DFT results

When ordered Sn0.75Ge0.25Te0.125Se0.875 (I4/mmm) is calculated with r²SCAN, the E_form is -0.30 eV/atom. We ran r²SCAN+rVV10 on P2Rh5Y2 (P4/mmm) and found that its volume per atom is 15.9 A^3/atom. We ran GGA-PBEsol on nickeline (AsNi) (P63/mmc) (+0.75% biaxial strain in the (0001) plane) (remark: without LO-TO splitting) and found that its ω_max(Γ) is 306 cm⁻¹. When Cl6NO2P (C2/m) is calculated with LDA (remark: doubtful), the m_h* (harmonic average over directions) is 2.307 m0.